Computed values

Q: What does HSE06@PBE give for Ge3Si3N8 (#146) (+0.75% [0001] uniaxial strain)?
A: The calculated direct gap E_g,dir is 4.653 eV.